GGA-PBE gives a (100) slab of tetragonal PtPdSi (I-4m2, No. 119) (slab thickness = 6.1 Å) a density of states within about 0.2 eV of the Fermi level of 0.233 states/eV per atom.

r²SCAN predicts that a (110) slab of tetragonal RuCoPtNi (P4mm, No. 99) (slab thickness = 7.4 Å) has a density of states within about 0.2 eV of the Fermi level of 1.137 states/eV per atom, a spin polarisation near the Fermi level of -4.73 % and a largest spin moment on one atom of 2.071 μB.

GGA-PBE predicts that FeB-type titanium monosilicide has a density of states within about 0.2 eV of the Fermi level of 0.314 states/eV per atom.

vdW-DF-C09 gives a (010) slab of monoclinic PtPd2Hg (C2/m, No. 12) (slab thickness = 5.8 Å) a density of states within about 0.2 eV of the Fermi level of 1.239 states/eV per atom.

r²SCAN gives a (100) slab of orthorhombic Nb2V2CN3 (Imm2, No. 44) (slab thickness = 7.2 Å) a density of states within about 0.2 eV of the Fermi level of 0.619 states/eV per atom.

PW91 gives a (110) slab of tetragonal WGeSi (I4mm, No. 107) (slab thickness = 11.5 Å) a density of states within about 0.2 eV of the Fermi level of 0.587 states/eV per atom.

r²SCAN predicts that a (100) slab of tetragonal MgSc2Ga2 (P4/mbm, No. 127) (slab thickness = 14.5 Å) has a density of states within about 0.2 eV of the Fermi level of 0.706 states/eV per atom.

r²SCAN predicts that a (110) slab of face-centered cubic palladium (slab thickness = 9.6 Å) (remark: doubtful: the average over energy may be far from the value at the Fermi level itself, and can even change the other way) has a density of states within about 0.2 eV of the Fermi level of 2.105 states/eV per atom.

rev-vdW-DF2 predicts that trigonal Ag3In (P-3m1, No. 164) has a density of states within about 0.2 eV of the Fermi level of 0.303 states/eV per atom and a mean Fermi velocity of 11.03 10⁵ m/s.

GGA-PBE predicts that a (10-10) slab of trigonal Co2NiSi6 (P-3m1, No. 164) (slab thickness = 9.8 Å) has a density of states within about 0.2 eV of the Fermi level of 0.379 states/eV per atom.

GGA-PBEsol gives a (10-10) slab of dhcp potassium (slab thickness = 4.1 Å) a density of states within about 0.2 eV of the Fermi level of 0.821 states/eV per atom.

GGA-PBE predicts that a (110) slab of B2 IrAl (slab thickness = 16.9 Å) has a density of states within about 0.2 eV of the Fermi level of 0.242 states/eV per atom.

GGA-PBE predicts that a (001) slab of B33 ZrNi (slab thickness = 12.2 Å) has a density of states within about 0.2 eV of the Fermi level of 0.884 states/eV per atom.

GGA-PBEsol gives a (100) slab of tetragonal RuIrO4 (P-421m, No. 113) (slab thickness = 4.5 Å) a density of states within about 0.2 eV of the Fermi level of 0.903 states/eV per atom.

PBE+D3(BJ) predicts that orthorhombic lanthanum tritelluride (LaTe3) (Cmcm, No. 63) has a density of states within about 0.2 eV of the Fermi level of 0.252 states/eV per atom.

GGA-PBEsol predicts that KNi2Se2 (I4/mmm) has a density of states within about 0.2 eV of the Fermi level of 1.064 states/eV per atom.

GGA-PBE gives HfTiN2 (P4/nmm) a density of states within about 0.2 eV of the Fermi level of 0.396 states/eV per atom, a shear modulus (Hill average) of 162.9 GPa, a Young's modulus (Hill average) of 403.6 GPa, an elastic constant C11 of 481.0 GPa, an elastic constant C12 of 210.1 GPa and an elastic constant C13 of 105.9 GPa.

GGA-PBE gives a (001) thin film of cadmium (Cd) (approx. thickness 11 Å, Ag instead of the outermost Cd) a density of states within about 0.2 eV of the Fermi level of 0.288 states/eV per atom.

DFT-LDA predicts that the (110) surface of Li2AuGa (F-43m) (8.7 Å film) has a density of states within about 0.2 eV of the Fermi level of 0.259 states/eV per atom.

DFT-LDA gives a (100) slab of monoclinic ZrTiSi2 (P21/m, No. 11) (slab thickness = 5.1 Å) a density of states within about 0.2 eV of the Fermi level of 0.693 states/eV per atom.

DFT-LDA predicts that TaNbW2 (C2/c) has a density of states within about 0.2 eV of the Fermi level of 0.728 states/eV per atom.

r²SCAN predicts that tetragonal W4Mo3 (I4/mmm, No. 139) (remark: doubtful) has a density of states within about 0.2 eV of the Fermi level of 0.435 states/eV per atom.

GGA-PBE gives a (100) slab of tetragonal AuIn2 (P4/nmm, No. 129) (slab thickness = 8.9 Å) a density of states within about 0.2 eV of the Fermi level of 0.437 states/eV per atom.

PW91 predicts that a (001) slab of tetragonal palladium monosilicide (PdSi) (P4/nmm, No. 129) (slab thickness = 5.0 Å) (remark: doubtful) has a density of states within about 0.2 eV of the Fermi level of 0.281 states/eV per atom.

optB88-vdW gives rock-salt niobium monocarbide (Fm-3m, No. 225) a density of states within about 0.2 eV of the Fermi level of 0.371 states/eV per atom and a mean Fermi velocity of 7.973 10⁵ m/s.

PBE+D3(BJ) predicts that a (110) slab of fcc aluminum (slab thickness = 5.7 Å) (remark: doubtful) has a density of states within about 0.2 eV of the Fermi level of 0.443 states/eV per atom.

GGA-PBE predicts that a (100) film of IrO2 (about 11 Å thick, with S for the outermost O) has a density of states within about 0.2 eV of the Fermi level of 0.623 states/eV per atom.

LDA (VWN) gives a (001) slab of tetragonal Fe4Co (I4/mmm, No. 139) (slab thickness = 21.4 Å) a density of states within about 0.2 eV of the Fermi level of 0.953 states/eV per atom, a spin polarisation near the Fermi level of -28.30 % and a largest spin moment on one atom of 2.872 μB.

GGA-PBEsol gives a (10-10) slab of hexagonal gold monosulfide (AuS) (P63mc, No. 186) (slab thickness = 9.9 Å) a density of states within about 0.2 eV of the Fermi level of 0.699 states/eV per atom.

DFT-LDA gives an isolated sheet of monoclinic NbMoS3Se (Cm, No. 8) (1 ML) a density of states within about 0.2 eV of the Fermi level of 0.494 states/eV per atom.

GGA-PBEsol gives a (010) slab of orthorhombic NiAsP (Pca21, No. 29) (slab thickness = 16.7 Å) (remark: doubtful) a density of states within about 0.2 eV of the Fermi level of 0.165 states/eV per atom.

r²SCAN gives tetragonal Ba2TiMnSb4 (I-4m2, No. 119) (remark: doubtful) a density of states within about 0.2 eV of the Fermi level of 0.458 states/eV per atom, a spin polarisation near the Fermi level of -85.88 % and a largest spin moment on one atom of 4.021 μB.